{"formula": "the reaction N2H4* → 2 NH2* on Mo(321) precovered with 6.3 I per nm²", "case": "1.11 nm² cell", "xc": "harmonic transition-state theory on rev-vdW-DF2", "remark": "this method missed its lab check on clean surfaces' barriers; the barrier may be too high, as the path starts above the reactants' lowest state; any barrier to entering the layer is left out", "common logarithm of the reaction probability per surface collision from the gas phase at 300 °C, layer blocking not included": 0.0}
{"formula": "Ag-doped Σ3 (112)[11̄0] symmetric tilt grain boundary of fcc Rh", "case": "substituted for Rh, areal solute concentration 2.83 atoms/nm²", "xc": "PBEsol + Landauer transport", "remark": "the same calculation in r2SCAN missed its lab check on pure metals' clean boundaries; may not be converged", "excess specific resistance relative to the clean boundary [fΩ m²]": 0.069, "resistance–area product (RA) [fΩ m²]": 0.454, "R̄ [%]": 51.1, "Landauer conductance per unit area [×10¹⁵ S/m²]": 1.125}
{"formula": "hydroxylated m-ZrO₂(1̄11) with 4.5 bridging OH groups per nm²", "case": "reaction O-H* + O-ZrBr3* → (O)2ZrBr2* + HBr (later ligand exchange; following O-H* + ZrBr4 → O-ZrBr3* + HBr; the grafted Zr is bonded to two O and one OH of the surface), 1.33 nm² surface cell", "xc": "r2SCAN+rVV10", "remark": "not checked against measurements; may be largely strain", "energy required to desorb the gaseous product [eV]": 0.57}
{"formula": "hydroxylated monoclinic HfO2(-111), with 2.3 terminal OH and 2.3 bridging OH per nm²", "case": "surface O atom (bonded to H and Hf, and to Si of the adsorbate; 0.2 Å above the adsorbate-free surface's top heavy atom) beside intact adsorbed SiF2, coverage 0.76 per nm²", "xc": "r2SCAN ΔSCF on r2SCAN+rVV10 geometries", "remark": "its lab check passed, but had no case like this", "O 1s binding energy (referenced to the vacuum level of the adsorbate-free surface, calibrated to one measured line) [eV]": 538.25, "XPS chemical shift of O 1s from the substrate component [eV]": 3.04, "O 1s initial-state shift vs. the substrate line [eV]": 1.64, "final-state component of the O 1s CLS (referenced to the substrate line) [eV]": 1.40}
{"formula": "YAl₃N₄", "sg": "Cm, monoclinic", "case": "K_Al center, ordered compound, not a random alloy, Wyckoff site 2a, 4 × N at d_avg = 1.95 Å", "xc": "r2SCAN with HSE06 band edges + a polaron self-interaction correction", "no-phonon line energy for electron trapping by the defect in charge state -1 [eV]": 2.14, "Franck-Condon shift dFC for capture of an electron by a center of charge -1 [eV]": 0.64, "average phonon energy for electron capture in charge state -1 [meV]": 67, "lower bound on the electron–phonon coupling strength (Huang–Rhys S) for electron capture at defect charge -1": 9.5, "classical CC-diagram barrier to nonradiative electron trapping by a defect of charge -1 [eV]": 0.87, "emission FWHM at room temperature for electron capture in charge state -1 [eV]": 0.53}
{"formula": "bare α-Al2O3(0001)", "case": "reaction Ta(NMe2)5 → Ta(NMe2)4* + NMe2* (dissociative adsorption), 1.37 nm² supercell", "xc": "rev-vdW-DF2//r2SCAN+rVV10", "remark": "r2SCAN+rVV10 missed its lab check on barriers", "activation energy Ea measured from the adsorbed state [eV]": 0.28, "E(TS) − E(separated reactants) [eV]": -2.15, "reverse activation energy [eV]": 1.56, "overall energy barrier (largest rise from any state to a subsequent one) [eV]": 0.28}
{"formula": "AlN(0001), with three F for every four top Al atoms", "case": "recoil ejection of AlF from the surface, kick along the outward normal to the group AlF as a whole with ligands that it shared with its neighbours, which has 3 Al-N, 1 Al-F and 1 F-Al bonds to the surface and whose Al lies 1.69 Å below the highest atom, 1.00 nm² cell at 0 K, one trajectory after a recoil of 13.12 eV", "xc": "r2SCAN molecular dynamics", "ejection angle from the surface normal as the AlF₂ clears the surface [deg]": 26, "surface-parallel component of the AlF₂ translational energy at escape [eV]": 0.13, "rovibrational kinetic energy of AlF₂ as it clears the surface [eV]": 1.50, "E_kin of the slab at the instant the ejected AlF₂ clears the surface [eV]": 1.15, "greatest atomic displacement in the substrate at the instant the recoiling AlF₂ escapes [Å]": 0.37}
{"formula": "In-Ga-O in the amorphous phase (In:Ga at. ratio 1:5)", "case": "H atom (of a hydroxyl; nearest O at 0.970 and 2.09 Å; its O has Ga at 1.96 Å (which has 5 O), Ga at 2.20 Å (6 O), In at 2.34 Å (4 O)) at interstitial H (charge -1; as a hydroxyl; nearest metals Ga at 2.3 Å, Ga at 2.7 Å, Ga at 2.7 Å, Ga at 2.7 Å and In at 2.8 Å)", "xc": "LAK on r2SCAN geometries", "remark": "such values missed their lab check, which had only other elements; a learned potential made the glass; metals trap two of the electrons, and in HSE06 such forms are almost never as stable as charge +1; includes a lasting rearrangement of the glass", "NQCC C_Q for ²H [MHz]": 0.282, "quadrupole asymmetry parameter η": 0.08}
{"formula": "amorphous In-Zn oxide (In:Zn = 1:1)", "case": "O atom (bonded to 3 In and 1 Zn; 2.71 Å from the defect) at an O vacancy holding two H (charge 0; as two H on metals; the missing O was bonded to 3 In; nearest metals In at 1.9 Å, In at 2.3 Å, In at 2.4 Å, Zn at 3.2 Å and Zn at 3.3 Å)", "xc": "HSE06 on r2SCAN geometries", "remark": "such values missed their lab check; a learned potential made the glass; includes a lasting rearrangement of the glass; the sign means little, as η is near 1", "oxygen-17 quadrupolar coupling C_Q [MHz]": -1.82}
{"formula": "elementary step CCHCHCHC* + * → CHCHCHC* + C* on Pt(111)", "xc": "RPBE//rev-vdW-DF2", "remark": "the barrier may be too low, as DFT didn't follow the whole path", "activation energy from the adsorbed reactant [eV]": 1.87}
{"formula": "clean (010)-oriented NiSi surface (Pnma convention, b shorter than a and c)", "case": "surface Si atom (bonded to 4 Ni and Si, and to Pt of the adsorbate; 0.1 Å above the adsorbate-free surface's top heavy atom) beside reacted Pt(MeCp)Me3 (split into C2H6Pt (on Ni and Si), C6H7 (on Ni and Si) and CH3 (on Si)), surface concentration Γ = 0.89 nm⁻²", "xc": "r2SCAN on r2SCAN+rVV10 geometries", "remark": "the thin slab distorts; the surface is metastable, as it has a lower form; other products may be lower", "net Bader charge of the silicon atom in the ground state [e]": 0.54, "final-state Bader charge of Si, including the core-hole charge [e]": -0.35}
{"formula": "CHCHNCH(a) → CHCHN(a) + CH(a) at the Al-terminated NiAl(100) surface", "xc": "RPBE//rev-vdW-DF2", "activation energy from the adsorbed reactant [eV]": 0.68}